Calculated properties

We ran PBE on a (11-20)-oriented surface of magnesium iron boride (MgFeB4) (P6/mmm) (t_film = 9.0 Å) and found that its surface energy is 1.8 J/m². We ran PBEsol on Hf3Zr3C4N2 (P321) and found that its density is 10.06 g/cm³, its mean distance to the nearest neighbour is 2.289 Å, its lattice constant a is 5.579 Å, its lattice constant c is 5.422 Å, its mean distance from N to its 6 nearest neighbours is 2.291 Å and its mean distance from C to its 6 nearest neighbours is 2.307 Å. When a (11-20)-oriented surface of gallium aluminum nitride (GaAl2N3) (P-3m1) (t_film = 7.3 Å) is calculated with r2SCAN, the ionization potential is 4.7 eV. When ordered Hf0.75Zr0.25N (Pm-3m) is calculated with r2SCAN, the density is 12.19 g/cm³, the mean distance to the nearest neighbour is 2.265 Å, the lattice constant a is 4.531 Å, the mean distance from Hf to its 6 nearest neighbours is 2.265 Å and the mean distance from Zr to its 6 nearest neighbours is 2.265 Å. When ordered Ta0.5Nb0.5P (P-6m2) is calculated with MACE-MPA-0 (machine-learned potential), the energy of formation is -0.9 eV per atom. When a (11-20)-oriented surface of cadmium tin telluride (CdSnTe3) (R3m) (t_film = 6.6 Å) is calculated with PBE, the density of states within about 0.2 eV of the Fermi level is 0.503 states/eV per atom. We ran AM05 on CrCTe(100) (Pmn21) (t_film = 8.5 Å) (remark: doubtful: it includes the strain energy of another functional's geometry) and found that its surface energy is 0.6 J/m². When intermetallic TiNbRu2(110) (P4/mmm) (t_film = 8.7 Å) is calculated with PBE, the mean distance to the nearest neighbour is 2.632 Å, the distance between the film's outermost nuclei is 6.819 Å and the shortest distance between two atoms is 2.559 Å.